Computed values

Formula  Space group  Case  Theory  Result
orthorhombic CdMg2Se2Te  Cmc2_1, No. 36  -3% uniaxial strain along [100], other dimensions held  PBEsol  lowest optical phonon at the zone centre (negative if imaginary) 33.49 cm⁻¹; mean electronic relative permittivity 5.870; long-wavelength refractive index (mean over directions) 2.423
tetragonal Ga2Cu2Ir2TiHf  P-4m2, No. 115  -  PBEsol  lowest optical phonon at the zone centre (negative if imaginary) 57.98 cm⁻¹